With harmonic transition-state theory on RPBE//rev-vdW-DF2, we obtain for the reaction Al(N(CH3)2)3* → Al(N(CH3)2)2* + N(CH3)2* on Al-terminated RuAl(100) precovered with 1.9 tmm per nm² (1.61 nm² cell, tmm: trimethylenemethane) (remark: may be too fast, as any rise to the separated fragments isn't counted; the reactant is unbound in this method, so this means little) a log10 of the rate constant of the forward reaction in s⁻¹ at 200 °C of 6.5, a log10 of the rate constant of the forward reaction in s⁻¹ at 300 °C of 7.6 and a log10 of the rate constant of the forward reaction in s⁻¹ at 400 °C of 8.4.
Calculations on the reaction Ru(acac)2(CO)2* → Ru(acac)(CO)2* + acac* on Ru/Si-terminated CsCl-type RuSi(110) (acac: acetylacetonate) with harmonic transition-state theory on rev-vdW-DF2 (remark: this method missed its lab check on barriers; DFT didn't follow the whole path) yield a log10 of the rate constant of the forward reaction in s⁻¹ at 400 °C of 7.7.
With harmonic transition-state theory on r2SCAN+rVV10//rev-vdW-DF2, we obtain for the bond scission step AlI$_3$* → AlI$_2$* + I* on the Al/Co-terminated (110) facet of CoAl at an initial coverage of 6.6 Cl* per nm² (surface cell area 0.91 nm²) (remark: the same calculation in rev-vdW-DF2 missed its lab check on clean surfaces' barriers; the energy of spin polarization is rev-vdW-DF2's; the layer rearranges into a higher form than its reference, and a lower one may exist; the saddle has no imaginary mode on a rigid slab; the slab's lower magnetic state isn't used; may be too fast, as any rise to the separated fragments isn't counted) a log10 of the rate constant of the forward reaction in s⁻¹ at 200 °C of 2.7, a log10 of the rate constant of the forward reaction in s⁻¹ at 300 °C of 4.4 and a log10 of the rate constant of the forward reaction in s⁻¹ at 400 °C of 5.6.
With harmonic transition-state theory on optB88-vdW//rev-vdW-DF2, we obtain for the reaction Al(iPr-amd)(CH3)* → Al(CH3)* + iPr-amd* on Al/Cu-terminated η2-CuAl(001) (axes b < c < a) (iPr-amd: N,N'-diisopropylacetamidinate) (remark: the same calculation in rev-vdW-DF2 missed its lab check on barriers; the barrier may be far too high, as the path may not begin at the reactant's lowest pose) a log10 of the rate constant of the forward reaction in s⁻¹ at 200 °C of -0.7, a log10 of the rate constant of the forward reaction in s⁻¹ at 300 °C of 2.0, a log10 of the rate constant of the forward reaction in s⁻¹ at 400 °C of 3.9 and a base-10 logarithm of the per-site reverse rate constant in s⁻¹ at 300 °C and unit coverages of 2.5.
With harmonic transition-state theory on RPBE//rev-vdW-DF2, we obtain for the reaction Rh(EtCp)(cod)* + O* → Rh(EtCp)* + cyclo[CH(O)CH2CH2CHCHCH2CH2CH]* on Rh(111) precovered with 7.6 O per nm² (1.57 nm² cell, cod: 1,5-cyclooctadiene) (remark: includes a transfer of charge that depends on the cell, and is probably overstated; the layer has a lower arrangement that the search missed; the barrier may be too high, as the path starts above the reactants' lowest state; the layer rearranges into a higher form than its reference, and a lower one may exist; the search may have missed a lower arrangement of the layer; only an estimate, as no saddle converged; may be too fast, as any rise to the separated fragments isn't counted) a log10 of the site-normalized forward rate constant in s⁻¹ at unit coverages, 200 °C of -17.9, a log10 of the site-normalized forward rate constant in s⁻¹ at unit coverages, 300 °C of -12.6 and a log10 of the site-normalized forward rate constant in s⁻¹ at unit coverages, 400 °C of -8.8.
With harmonic transition-state theory on r2SCAN+rVV10//rev-vdW-DF2, we obtain for the reaction SiH3CH3* → CH3* + SiH3* on Co/Si-terminated CoSi(100) precovered with 6.8 CH3 per nm² (surface cell area 1.17 nm²) (remark: the same calculation in rev-vdW-DF2 missed its lab check on clean surfaces' barriers; the layer rearranges into a higher form than its reference, and a lower one may exist; the slab's lower magnetic state isn't used) a log10 of the rate constant of the forward reaction in s⁻¹ at 200 °C of -3.6, a log10 of the rate constant of the forward reaction in s⁻¹ at 300 °C of -0.7, a log10 of the rate constant of the forward reaction in s⁻¹ at 400 °C of 1.3, a base-10 logarithm of the per-site reverse rate constant in s⁻¹ at 300 °C and unit coverages of 4.9 and a log10(s$_r$) at 300 °C, with s$_r$ the reactive sticking coefficient without blocking by the layer of -13.5.
With harmonic transition-state theory on optB88-vdW//rev-vdW-DF2, we obtain for the reaction Ir(cyclo[CH2CH2CHCHCH2CHCHCH])(EtCp)* → Ir(EtCp)* + cyclo[CH2CH2CHCHCH2CHCHCH]* on Ir(100) (remark: the same calculation in rev-vdW-DF2 missed its lab check on barriers; an adsorbate's ring lies on the surface, and has nearly left its metal; DFT didn't follow the whole path) a log10 of the rate constant of the forward reaction in s⁻¹ at 200 °C of -0.2, a log10 of the rate constant of the forward reaction in s⁻¹ at 300 °C of 2.2 and a log10 of the rate constant of the forward reaction in s⁻¹ at 400 °C of 3.8.
Calculations on the reaction Hf(CH3O)(MeCp)2(CH3)* → Hf(CH3O)(MeCp)2* + CH3* on Hf/N-terminated HfN(100) with harmonic transition-state theory on r2SCAN+rVV10//rev-vdW-DF2 (remark: the same calculation in rev-vdW-DF2 missed its lab check on barriers; DFT didn't follow the whole path) yield a log10 of the rate constant of the forward reaction in s⁻¹ at 200 °C of 3.7, a log10 of the rate constant of the forward reaction in s⁻¹ at 300 °C of 5.2, a log10 of the rate constant of the forward reaction in s⁻¹ at 400 °C of 6.2, a base-10 logarithm of the per-site reverse rate constant in s⁻¹ at 300 °C and unit coverages of 2.8 and a common logarithm of the reaction probability per molecule striking the surface from the gas at 300 °C of 0.0.
Calculations on the reaction Cu(hfac)(cod)* → Cu(cod)* + hfac* on Al-terminated θ-CuAl2(001) precovered with 3.8 CH3 per nm² (1.83 nm² cell, cod: 1,5-cyclooctadiene, hfac: hexafluoroacetylacetonate) with harmonic transition-state theory on r2SCAN+rVV10//rev-vdW-DF2 (remark: the same calculation in rev-vdW-DF2 missed its lab check on clean surfaces' barriers; the surface itself rearranges; a bond is so stretched that an adsorbate may be little more than its pieces; an adsorbed state may be short-lived; it may split as it lands; the search may have missed a lower arrangement of the layer; may be too fast, as any rise to the separated fragments isn't counted) yield a log10 of the rate constant of the forward reaction in s⁻¹ at 200 °C of 5.9, a log10 of the rate constant of the forward reaction in s⁻¹ at 300 °C of 7.1 and a log10 of the rate constant of the forward reaction in s⁻¹ at 400 °C of 8.0.
Calculations on the step with initial state CN* and final state C* + N* on Pt (111) with harmonic transition-state theory on rev-vdW-DF2 (remark: this method missed its lab check on barriers; the saddle has no imaginary mode on a rigid slab; a much lower path may exist) yield a log10 of the rate constant of the forward reaction in s⁻¹ at 200 °C of -4.2, a log10 of the rate constant of the forward reaction in s⁻¹ at 300 °C of -1.4, a log10 of the rate constant of the forward reaction in s⁻¹ at 400 °C of 0.6 and a base-10 logarithm of the per-site reverse rate constant in s⁻¹ at 300 °C and unit coverages of -1.7.
With harmonic transition-state theory on RPBE//rev-vdW-DF2, we obtain for Si$_3$H$_8$* → SiH$_3$SiH$_2$* + SiH$_3$* over NiSi(111) terminated by Ni and Si, acac precoverage 1.9 nm⁻² (1.54 nm² cell, acac: acetylacetonate) (remark: an adsorbed state may be short-lived; the surface itself rearranges; only an estimate, as no saddle converged; the reactant is unbound in this method, so this means little) a log10 of the rate constant of the forward reaction in s⁻¹ at 200 °C of -5.9, a log10 of the rate constant of the forward reaction in s⁻¹ at 300 °C of -3.1 and a log10 of the rate constant of the forward reaction in s⁻¹ at 400 °C of -1.1.
Calculations on the surface reaction CH$_3$OH_ads → CH$_2$OH_ads + H_ads on Mo(321) with 2.7 × 10¹⁴ cm⁻² of preadsorbed CH$_2$CHCH$_2$ (surface cell area 1.11 nm²) with harmonic transition-state theory on RPBE//rev-vdW-DF2 (remark: the layer rearranges into a higher form than its reference, and a lower one may exist; the reactant is unbound in this method, so this means little) yield a log10 of the rate constant of the forward reaction in s⁻¹ at 200 °C of 3.3, a log10 of the rate constant of the forward reaction in s⁻¹ at 300 °C of 5.0 and a log10 of the rate constant of the forward reaction in s⁻¹ at 400 °C of 6.1.
Calculations on the reaction RuF5* → RuF4* + F* on Ru(0001) precovered with 15.7 Zn per nm² (1.02 nm² cell) with harmonic transition-state theory on optB88-vdW//rev-vdW-DF2 (remark: the same calculation in rev-vdW-DF2 missed its lab check on clean surfaces' barriers; an adsorbed state may be short-lived; it may split as it lands; may be too fast, as any rise to the separated fragments isn't counted) yield a log10 of the rate constant of the forward reaction in s⁻¹ at 200 °C of 9.5, a log10 of the rate constant of the forward reaction in s⁻¹ at 300 °C of 9.9 and a log10 of the rate constant of the forward reaction in s⁻¹ at 400 °C of 10.1.
Calculations on the reaction SiH2Cl2* → SiHCl2* + H* on Si-terminated CoSi2(111) precovered with 3.4 (EtCp) per nm² (1.49 nm² cell) with harmonic transition-state theory on RPBE//rev-vdW-DF2 (remark: the layer has a lower arrangement that the search missed; the barrier may be too high, as the path starts above the reactants' lowest state; DFT didn't follow the whole path; the reactant is unbound in this method, so this means little) yield a log10 of the rate constant of the forward reaction in s⁻¹ at 200 °C of 2.8, a log10 of the rate constant of the forward reaction in s⁻¹ at 300 °C of 4.3 and a log10 of the rate constant of the forward reaction in s⁻¹ at 400 °C of 5.3.
With harmonic transition-state theory on RPBE//rev-vdW-DF2, we obtain for Si$_2$H$_6$(ads) → SiH$_3$SiH$_2$(ads) + H(ads) on Ni-terminated δ-Ni$_2$Si(100) (axes b < a < c), Si-precovered at 13.4 nm⁻² (surface cell area 1.05 nm²) (remark: the surface itself rearranges; the reactant is unbound in this method, so this means little) a log10 of the rate constant of the forward reaction in s⁻¹ at 200 °C of 5.8, a log10 of the rate constant of the forward reaction in s⁻¹ at 300 °C of 6.9 and a log10 of the rate constant of the forward reaction in s⁻¹ at 400 °C of 7.6.
With harmonic transition-state theory on RPBE//rev-vdW-DF2, we obtain for dissociation of adsorbed Ta(CH$_3$)$_3$Cl$_2$ into Ta(CH$_2$)(CH$_3$)$_2$Cl$_2$* and H* on Si-terminated TaSi$_2$(10$\bar{1}$2) bearing 6.5 CH$_3$ per nm² (surface cell area 1.53 nm²) (remark: the surface itself rearranges; the layer rearranges into a higher form than its reference, and a lower one may exist; a lower path, on which other bonds change too, may exist; may be too fast, as any rise to the separated fragments isn't counted; the reactant is unbound in this method, so this means little) a log10 of the rate constant of the forward reaction in s⁻¹ at 200 °C of -32.7, a log10 of the rate constant of the forward reaction in s⁻¹ at 300 °C of -25.6 and a log10 of the rate constant of the forward reaction in s⁻¹ at 400 °C of -20.6.
With harmonic transition-state theory on RPBE//rev-vdW-DF2, we obtain for cyclo[C(CH$_2$)CCHCHCH]* → cyclo[C(CH)CCHCHCH]* + H* on the Si-terminated ZrSi$_2$(021) surface (axes c < a < b) (remark: the barrier may be far too high, as the path may not begin at the reactant's lowest pose) a log10 of the rate constant of the forward reaction in s⁻¹ at 200 °C of 5.0, a log10 of the rate constant of the forward reaction in s⁻¹ at 300 °C of 6.6, a log10 of the rate constant of the forward reaction in s⁻¹ at 400 °C of 7.7 and a base-10 logarithm of the per-site reverse rate constant in s⁻¹ at 300 °C and unit coverages of 2.3.
With harmonic transition-state theory on optB88-vdW//rev-vdW-DF2, we obtain for the reaction AlCl3* → AlCl2* + Cl* on Al-terminated Al3Ta(110) precovered with 7.2 Br per nm² (1.4 nm² cell) (remark: the same calculation in rev-vdW-DF2 missed its lab check on clean surfaces' barriers; the surface itself rearranges; the layer has a lower arrangement that the search missed; may include a further rebuilding of the surface; may be too fast, as any rise to the separated fragments isn't counted) a log10 of the rate constant of the forward reaction in s⁻¹ at 200 °C of 3.1, a log10 of the rate constant of the forward reaction in s⁻¹ at 300 °C of 4.6 and a log10 of the rate constant of the forward reaction in s⁻¹ at 400 °C of 5.7.
Calculations on the dissociation of adsorbed SiBrI into adsorbed SiI and Br on Mo/Si-terminated tetragonal MoSi$_2$(110) with harmonic transition-state theory on rev-vdW-DF2 (remark: this method missed its lab check on barriers; no saddle, as the path falls straight to the products) yield a log10 of the rate constant of the forward reaction in s⁻¹ at 200 °C of 12.3, a log10 of the rate constant of the forward reaction in s⁻¹ at 300 °C of 12.3, a log10 of the rate constant of the forward reaction in s⁻¹ at 400 °C of 12.3 and a base-10 logarithm of the per-site reverse rate constant in s⁻¹ at 300 °C and unit coverages of 10.7.
Calculations on the reaction Sc(Me-amd)3* → Sc(CH3NC(CH3)NCH2)(Me-amd)2* + H* on Al/Sc-terminated Al3Sc(111) precovered with 3.4 C2H5 per nm² (2.03 nm² cell, Me-amd: N,N'-dimethylacetamidinate) with harmonic transition-state theory on optB88-vdW//rev-vdW-DF2 (remark: the same calculation in rev-vdW-DF2 missed its lab check on clean surfaces' barriers; may be too fast, as any rise to the separated fragments isn't counted) yield a log10 of the rate constant of the forward reaction in s⁻¹ at 200 °C of 3.2, a log10 of the rate constant of the forward reaction in s⁻¹ at 300 °C of 4.9, a log10 of the rate constant of the forward reaction in s⁻¹ at 400 °C of 6.0 and a log10(s$_r$) at 300 °C, with s$_r$ the reactive sticking coefficient without blocking by the layer of -2.9.
With harmonic transition-state theory on rev-vdW-DF2, we obtain for the reaction Ti(CH3)Cl3* + H* → TiCl3* + CH4* on Al-terminated γ-TiAl(110) precovered with 8.8 H per nm² (surface cell area 1.37 nm²) (remark: this method missed its lab check on clean surfaces' barriers; may be too fast, as any rise to the separated fragments isn't counted) a log10 of the site-normalized forward rate constant in s⁻¹ at unit coverages, 200 °C of 4.1, a log10 of the site-normalized forward rate constant in s⁻¹ at unit coverages, 300 °C of 5.8 and a log10 of the site-normalized forward rate constant in s⁻¹ at unit coverages, 400 °C of 7.0.
Calculations on the surface reaction W(CH$_2$)(CH$_3$)$_5$_ads → W(CH$_3$)$_5$_ads + CH$_2$_ads over W(110) with harmonic transition-state theory on optB88-vdW//rev-vdW-DF2 (remark: the same calculation in rev-vdW-DF2 missed its lab check on barriers) yield a log10 of the rate constant of the forward reaction in s⁻¹ at 200 °C of 12.1, a log10 of the rate constant of the forward reaction in s⁻¹ at 300 °C of 12.3 and a log10 of the rate constant of the forward reaction in s⁻¹ at 400 °C of 12.4.
Calculations on cyclo[CH(SiI)CHCHCHCH]* + * → cyclo[CH(Si)CHCHCHCH]* + I* on Si/Ti-terminated TiSi$_2$(131) in the C54 structure, Miller indices referred to axes with a < b < c with harmonic transition-state theory on r2SCAN+rVV10//rev-vdW-DF2 (remark: the same calculation in rev-vdW-DF2 missed its lab check on barriers) yield a log10 of the rate constant of the forward reaction in s⁻¹ at 200 °C of 8.2, a log10 of the rate constant of the forward reaction in s⁻¹ at 300 °C of 8.9, a log10 of the rate constant of the forward reaction in s⁻¹ at 400 °C of 9.4 and a base-10 logarithm of the per-site reverse rate constant in s⁻¹ at 300 °C and unit coverages of 0.4.
With harmonic transition-state theory on optB88-vdW//rev-vdW-DF2, we obtain for the reaction Al(CH3)2Cl* → Al(CH3)Cl* + CH3* on Al/Ni-terminated NiAl(110) precovered with 3.0 (EtCp) per nm² (surface cell area 1.64 nm²) (remark: the same calculation in rev-vdW-DF2 missed its lab check on clean surfaces' barriers; it may split as it lands; may be too fast, as any rise to the separated fragments isn't counted) a log10 of the rate constant of the forward reaction in s⁻¹ at 200 °C of -5.0, a log10 of the rate constant of the forward reaction in s⁻¹ at 300 °C of -2.1 and a log10 of the rate constant of the forward reaction in s⁻¹ at 400 °C of 0.0.
Calculations on the reaction cyclo[CCHCHCHCHCH]* → cyclo[CCCHCHCHCH]* + H* on Si-terminated Mo5Si3(110) with harmonic transition-state theory on r2SCAN+rVV10//rev-vdW-DF2 (remark: the same calculation in rev-vdW-DF2 missed its lab check on barriers) yield a log10 of the rate constant of the forward reaction in s⁻¹ at 200 °C of 5.3, a log10 of the rate constant of the forward reaction in s⁻¹ at 300 °C of 6.6, a log10 of the rate constant of the forward reaction in s⁻¹ at 400 °C of 7.4 and a base-10 logarithm of the per-site reverse rate constant in s⁻¹ at 300 °C and unit coverages of 0.3.
With harmonic transition-state theory on r2SCAN+rVV10//rev-vdW-DF2, we obtain for dissociation of adsorbed Zr(C$_2$H$_5$)I$_3$ into Zr(C$_2$H$_4$)I$_3$* and H* on Al-terminated ZrAl$_3$(110) (D0₂₃ structure) (remark: the same calculation in rev-vdW-DF2 missed its lab check on barriers; the barrier may be too low, as DFT didn't follow the whole path) a log10 of the rate constant of the forward reaction in s⁻¹ at 200 °C of 6.8, a log10 of the rate constant of the forward reaction in s⁻¹ at 300 °C of 7.9, a log10 of the rate constant of the forward reaction in s⁻¹ at 400 °C of 8.7 and a base-10 logarithm of the per-site reverse rate constant in s⁻¹ at 300 °C and unit coverages of 6.9.
Calculations on the dissociation of adsorbed SiFI into adsorbed SiI and F on the Si/Ti-terminated Ti$_5$Si$_3$(0001) surface with harmonic transition-state theory on optB88-vdW//rev-vdW-DF2 (remark: the same calculation in rev-vdW-DF2 missed its lab check on barriers; the program warned about an electronic state; the barrier may be too low, as DFT didn't follow the whole path) yield a log10 of the rate constant of the forward reaction in s⁻¹ at 200 °C of 9.9, a log10 of the rate constant of the forward reaction in s⁻¹ at 300 °C of 10.4, a log10 of the rate constant of the forward reaction in s⁻¹ at 400 °C of 10.8 and a base-10 logarithm of the per-site reverse rate constant in s⁻¹ at 300 °C and unit coverages of 3.9.
Calculations on the reaction CH3N(C)CH2CH(CH3)O* → CH3N(C)CH2C(CH3)O* + H* on Ni(111) with harmonic transition-state theory on RPBE//rev-vdW-DF2 yield a log10 of the rate constant of the forward reaction in s⁻¹ at 200 °C of 2.8, a log10 of the rate constant of the forward reaction in s⁻¹ at 300 °C of 4.8, a log10 of the rate constant of the forward reaction in s⁻¹ at 400 °C of 6.1 and a base-10 logarithm of the per-site reverse rate constant in s⁻¹ at 300 °C and unit coverages of 7.9.
With harmonic transition-state theory on optB88-vdW//rev-vdW-DF2, we obtain for the reaction SiH$_2$Cl$_2$* → SiH$_2$Cl* + Cl* on Si-terminated MnP-type RhSi(011) (axes b < a < c) precovered with 12.6 Si per nm² (surface cell area 1.58 nm²) (remark: the same calculation in rev-vdW-DF2 missed its lab check on clean surfaces' barriers; the search may have missed a lower arrangement of the layer) a log10 of the rate constant of the forward reaction in s⁻¹ at 200 °C of 6.4, a log10 of the rate constant of the forward reaction in s⁻¹ at 300 °C of 7.4, a log10 of the rate constant of the forward reaction in s⁻¹ at 400 °C of 8.1 and a common logarithm of the reaction probability per molecule striking the surface from the gas at 300 °C of -4.2.
With harmonic transition-state theory on RPBE//rev-vdW-DF2, we obtain for the surface step SiCl$_2$OC(CH$_3$)(CHC(CH$_3$)(O))* → acac* + SiCl$_2$* on the Sc/Si-terminated ScSi(010) surface (axes c < a < b) (acac: acetylacetonate) (remark: the barrier may be too low, as DFT didn't follow the whole path) a log10 of the rate constant of the forward reaction in s⁻¹ at 200 °C of 6.3, a log10 of the rate constant of the forward reaction in s⁻¹ at 300 °C of 7.6, a log10 of the rate constant of the forward reaction in s⁻¹ at 400 °C of 8.5 and a base-10 logarithm of the per-site reverse rate constant in s⁻¹ at 300 °C and unit coverages of 1.0.
With harmonic transition-state theory on RPBE//rev-vdW-DF2, we obtain for the reaction Si2Cl6* → SiCl2SiCl3* + Cl* on Si-terminated NbSi2(10-12) precovered with 3.9 CH3O per nm² (1.53 nm² cell) (remark: the surface itself rearranges; the layer rearranges into a higher form than its reference, and a lower one may exist; an adsorbed state may be short-lived; may be too fast, as any rise to the separated fragments isn't counted; the reactant is unbound in this method, so this means little) a log10 of the rate constant of the forward reaction in s⁻¹ at 200 °C of 5.6, a log10 of the rate constant of the forward reaction in s⁻¹ at 300 °C of 6.8 and a log10 of the rate constant of the forward reaction in s⁻¹ at 400 °C of 7.7.
Calculations on the reaction Si3H8* → SiH3SiH2* + SiH3* on Si-terminated tetragonal WSi2(112) precovered with 9.6 CO per nm² (1.24 nm² cell) with harmonic transition-state theory on rev-vdW-DF2 (remark: this method missed its lab check on clean surfaces' barriers; the surface itself rearranges; the layer rearranges into a lower form than its reference; the layer has a lower arrangement that the search missed; counts from the reactant's rearranged layer; the search may have missed a lower arrangement of the layer; may include a further rebuilding of the surface; the layer is metastable; a lower path may have been missed; no saddle, and the path may rise further) yield a log10 of the rate constant of the forward reaction in s⁻¹ at 200 °C of -15.4, a log10 of the rate constant of the forward reaction in s⁻¹ at 300 °C of -10.3 and a log10 of the rate constant of the forward reaction in s⁻¹ at 400 °C of -6.7.